Relaxed structures from a DFT study of Zn(C2H5)2 adsorbed on Rh(111) precovered with 2.5 Me-amd per nm²

They can include metastable forms and reference structures, such as a clean host or a free molecule. Learned potentials proposed many of the starting structures, and made any amorphous part.

A slab (C20H46N8Rh100Zn), relaxed in rev-vdW-DF2 with the first 50 atoms held:
175
Lattice="13.4753 0 0 -6.7377 11.67 0 0 0 32.5" pbc="T T F"
Rh 0 1.556 6
Rh 2.695 1.556 6
Rh 5.39 1.556 6
Rh 8.085 1.556 6
Rh 10.78 1.556 6
Rh -1.347 3.89 6
Rh 1.348 3.89 6
Rh 4.043 3.89 6
Rh 6.738 3.89 6
Rh 9.433 3.89 6
Rh -2.695 6.224 6
Rh 0 6.224 6
Rh 2.695 6.224 6
Rh 5.39 6.224 6
Rh 8.085 6.224 6
Rh -4.043 8.558 6
Rh -1.347 8.558 6
Rh 1.348 8.558 6
Rh 4.043 8.558 6
Rh 6.738 8.558 6
Rh -5.39 10.892 6
Rh -2.695 10.892 6
Rh 0 10.892 6
Rh 2.695 10.892 6
Rh 5.39 10.892 6
Rh 1.348 0.778 8.2
Rh 4.043 0.778 8.2
Rh 6.738 0.778 8.2
Rh 9.433 0.778 8.2
Rh 12.128 0.778 8.2
Rh 0 3.112 8.2
Rh 2.695 3.112 8.2
Rh 5.39 3.112 8.2
Rh 8.085 3.112 8.2
Rh 10.78 3.112 8.2
Rh -1.347 5.446 8.2
Rh 1.348 5.446 8.2
Rh 4.043 5.446 8.2
Rh 6.738 5.446 8.2
Rh 9.433 5.446 8.2
Rh -2.695 7.78 8.2
Rh 0 7.78 8.2
Rh 2.695 7.78 8.2
Rh 5.39 7.78 8.2
Rh 8.085 7.78 8.2
Rh -4.043 10.114 8.2
Rh -1.347 10.114 8.2
Rh 1.348 10.114 8.2
Rh 4.043 10.114 8.2
Rh 6.738 10.114 8.2
Rh 1.349 2.336 10.342
Rh 8.088 4.667 10.345
Rh -0.001 9.335 10.345
Rh 5.391 9.336 10.346
Rh 2.697 0.004 10.372
Rh -1.351 2.343 10.379
Rh 6.748 2.322 10.373
Rh 9.42 2.325 10.374
Rh 4.047 2.35 10.377
Rh -2.678 4.655 10.375
Rh 0.004 4.667 10.372
Rh 2.709 4.66 10.369
Rh 5.392 4.666 10.376
Rh -4.037 7.008 10.355
Rh -1.33 6.993 10.377
Rh 1.344 6.991 10.377
Rh 4.055 6.997 10.375
Rh 6.724 6.995 10.379
Rh -2.695 9.35 10.376
Rh 2.693 9.348 10.376
Rh -5.392 9.353 10.382
Rh -6.724 11.666 10.376
Rh -1.362 11.666 10.376
Rh 1.346 11.667 10.377
Rh 4.032 11.664 10.38
Rh 0.01 1.561 12.51
Rh 2.693 1.575 12.507
Rh 5.39 1.556 12.505
Rh 10.804 1.563 12.508
Rh 1.36 3.878 12.502
Rh 6.759 3.887 12.501
Rh 9.428 3.902 12.514
Rh -2.725 6.234 12.522
Rh 2.684 6.24 12.506
Rh 8.097 6.217 12.517
Rh -4.05 8.523 12.519
Rh -1.353 8.549 12.513
Rh 1.337 8.56 12.507
Rh 4.04 8.563 12.509
Rh 6.735 8.556 12.515
Rh -0.019 10.876 12.506
Rh 5.397 10.891 12.51
Rh 8.096 1.551 12.644
Rh -1.345 3.896 12.643
Rh 4.044 3.899 12.647
Rh -0.009 6.221 12.645
Rh -2.699 10.883 12.637
Rh 5.384 6.222 12.652
Rh -5.379 10.889 12.655
Rh 2.696 10.9 12.655
N 8.169 1.411 14.686
N -1.237 4.036 14.678
N 4.096 4.065 14.689
N 0.001 6.012 14.678
N 5.307 6.058 14.69
N -5.179 10.936 14.694
N -2.847 10.879 14.677
N 2.587 11.054 14.7
H 2.731 2.483 14.816
H 10.819 2.511 14.825
H 6.856 3.034 14.801
H 0.788 7.939 14.844
H 6.121 7.979 14.812
H 3.376 9.121 14.813
H -0.786 10.522 14.78
H 6.216 10.782 14.801
C 8.802 0.434 15.344
C -0.501 4.951 15.318
C 4.773 5.018 15.339
C -4.006 10.967 15.337
C 7.574 2.503 15.45
C 0.732 7.014 15.443
C -1.607 10.845 15.444
C 3.459 3.004 15.463
C 11.591 2.986 15.454
C 5.979 7.099 15.462
C 3.175 9.972 15.485
C 7.067 10.961 15.479
H 1.775 6.699 15.652
H 5.404 0.174 15.835
H -1.177 2.189 15.755
H 4.19 2.248 15.81
H 8.328 3.246 15.777
H 6.984 6.783 15.801
H 4.137 10.26 15.948
H 0.157 0.276 15.957
H 7.02 2.139 16.334
H 2.905 3.398 16.336
H 5.382 7.423 16.334
H 2.49 9.615 16.277
H -1.655 10.127 16.284
H 7.05 10.174 16.255
H 11.091 3.386 16.355
H 0.228 7.263 16.394
C -0.216 4.773 16.796
C 4.948 4.912 16.841
C -3.978 11.098 16.846
C 8.931 0.526 16.852
H 0.774 5.171 17.049
H -0.236 3.714 17.075
H 3.602 0.053 17.167
H 9.043 1.569 17.172
H 4.96 3.864 17.161
H 5.89 5.373 17.159
H -4.899 11.547 17.23
H 3.062 11.636 17.214
H -3.858 10.111 17.324
H 8.037 0.119 17.355
H -0.958 5.3 17.42
H 4.129 5.419 17.38
H 5.773 0.697 18.324
H 4.541 1.914 18.696
C 5.496 1.489 19.042
H 6.254 2.282 18.95
H 4.662 0.129 20.524
C 5.398 0.949 20.478
H 6.361 0.503 20.78
Zn 4.897 2.28 21.813
H 4.321 4.596 22.597
C 4.395 3.63 23.124
H 3.373 3.402 23.471
H 6.365 4.028 24.017
C 5.345 3.755 24.326
H 5.421 2.813 24.89
H 5.006 4.528 25.036

A slab (C20H46N8Rh100Zn), relaxed in rev-vdW-DF2 with the first 50 atoms held:
175
Lattice="13.4753 0 0 -6.7377 11.67 0 0 0 32.5" pbc="T T F"
Rh 0 1.556 6
Rh 2.695 1.556 6
Rh 5.39 1.556 6
Rh 8.085 1.556 6
Rh 10.78 1.556 6
Rh -1.347 3.89 6
Rh 1.348 3.89 6
Rh 4.043 3.89 6
Rh 6.738 3.89 6
Rh 9.433 3.89 6
Rh -2.695 6.224 6
Rh 0 6.224 6
Rh 2.695 6.224 6
Rh 5.39 6.224 6
Rh 8.085 6.224 6
Rh -4.043 8.558 6
Rh -1.347 8.558 6
Rh 1.348 8.558 6
Rh 4.043 8.558 6
Rh 6.738 8.558 6
Rh -5.39 10.892 6
Rh -2.695 10.892 6
Rh 0 10.892 6
Rh 2.695 10.892 6
Rh 5.39 10.892 6
Rh 1.348 0.778 8.2
Rh 4.043 0.778 8.2
Rh 6.738 0.778 8.2
Rh 9.433 0.778 8.2
Rh 12.128 0.778 8.2
Rh 0 3.112 8.2
Rh 2.695 3.112 8.2
Rh 5.39 3.112 8.2
Rh 8.085 3.112 8.2
Rh 10.78 3.112 8.2
Rh -1.347 5.446 8.2
Rh 1.348 5.446 8.2
Rh 4.043 5.446 8.2
Rh 6.738 5.446 8.2
Rh 9.433 5.446 8.2
Rh -2.695 7.78 8.2
Rh 0 7.78 8.2
Rh 2.695 7.78 8.2
Rh 5.39 7.78 8.2
Rh 8.085 7.78 8.2
Rh -4.043 10.114 8.2
Rh -1.347 10.114 8.2
Rh 1.348 10.114 8.2
Rh 4.043 10.114 8.2
Rh 6.738 10.114 8.2
Rh 1.349 2.336 10.343
Rh 8.087 4.667 10.345
Rh -0.001 9.336 10.345
Rh 5.391 9.336 10.347
Rh 2.698 0.004 10.373
Rh -1.351 2.344 10.38
Rh 4.047 2.35 10.376
Rh 6.748 2.322 10.373
Rh 9.421 2.326 10.373
Rh -2.678 4.656 10.374
Rh 0.004 4.668 10.373
Rh 2.709 4.66 10.37
Rh 5.392 4.666 10.375
Rh -4.037 7.008 10.355
Rh -1.331 6.993 10.376
Rh 1.344 6.991 10.379
Rh 4.054 6.996 10.377
Rh 6.725 6.995 10.378
Rh 2.692 9.348 10.375
Rh -5.391 9.352 10.381
Rh -2.696 9.35 10.376
Rh -6.724 11.666 10.377
Rh -1.361 11.666 10.376
Rh 1.347 11.667 10.377
Rh 4.033 11.665 10.378
Rh 0.011 1.562 12.511
Rh 2.694 1.576 12.507
Rh 5.391 1.555 12.505
Rh 10.806 1.564 12.507
Rh 1.36 3.88 12.504
Rh 6.76 3.886 12.499
Rh 9.429 3.9 12.512
Rh -2.725 6.234 12.521
Rh 2.683 6.238 12.509
Rh 8.095 6.217 12.516
Rh -4.051 8.523 12.519
Rh -1.354 8.55 12.51
Rh 1.338 8.561 12.507
Rh 4.042 8.562 12.51
Rh 6.736 8.556 12.515
Rh -0.017 10.876 12.506
Rh 5.398 10.89 12.51
Rh 8.097 1.551 12.643
Rh -1.344 3.898 12.648
Rh 4.046 3.899 12.647
Rh -0.009 6.223 12.645
Rh -2.699 10.883 12.641
Rh 5.385 6.221 12.653
Rh -5.378 10.89 12.654
Rh 2.697 10.9 12.654
N 8.173 1.414 14.686
N -1.256 4.054 14.685
N 4.108 4.054 14.69
N -0.045 6.047 14.682
N 5.322 6.047 14.69
N -5.176 10.929 14.692
N -2.844 10.864 14.684
N 2.593 11.058 14.698
H 2.752 2.464 14.801
H 10.833 2.497 14.814
H 6.861 3.037 14.798
H 0.725 7.985 14.824
H 6.15 7.962 14.817
H 3.376 9.122 14.817
H -0.783 10.508 14.764
H 6.221 10.771 14.811
C 8.813 0.441 15.342
C -0.558 4.996 15.328
C 4.787 5.006 15.339
C -4.005 10.95 15.34
C -1.604 10.782 15.45
C 7.571 2.502 15.45
C 3.456 3 15.461
C 11.564 3.01 15.462
C 0.637 7.081 15.451
C 6.003 7.08 15.464
C 3.182 9.978 15.485
C 7.074 10.971 15.48
H 1.666 6.78 15.733
H -1.199 2.241 15.82
H 4.179 2.253 15.842
H 8.321 3.242 15.793
H 7.007 6.756 15.8
H 5.408 0.083 15.908
H 0.164 0.297 15.934
H 4.149 10.265 15.94
H -1.648 10.007 16.236
H 7.005 2.132 16.325
H 2.871 3.403 16.308
H 11.013 3.423 16.327
H 5.412 7.404 16.34
H 2.502 9.63 16.284
H 7.063 10.206 16.279
H 0.075 7.363 16.361
C 8.962 0.539 16.847
C -0.333 4.866 16.821
C 4.971 4.907 16.84
C -4.009 11.076 16.85
H -0.363 3.816 17.134
H 0.645 5.276 17.103
H 5.96 5.278 17.135
H 9.859 0.012 17.191
H 1.935 0.088 17.181
H 9.043 1.585 17.165
H 4.88 3.872 17.186
H -3.155 7.619 17.213
H -3.055 11.458 17.227
H -4.193 10.098 17.324
H 8.095 0.096 17.367
H -1.101 5.412 17.393
H 4.218 5.509 17.378
H -3.261 6.2 18.265
C -3.341 7.299 18.253
H 9.084 7.541 18.483
H -1.326 7.736 18.96
C -2.369 7.96 19.246
H -2.459 9.059 19.187
Zn -2.582 7.436 21.117
C -2.773 6.879 22.973
H 9.714 6.402 23.087
H -2.034 6.079 23.15
H -1.616 8.478 23.947
H -3.358 8.785 23.9
C -2.602 7.994 24.017
H -2.698 7.607 25.046
